Computed values

ZnS (space group P3m1, trigonal), -3.6% biaxial strain in (0001), no Poisson relaxation | DFT-PBE | calculated smallest direct gap: 2.234 eV; vs lab value: unstrained ZnS (zincblende, F-43m): band gap 3.8 eV (direct)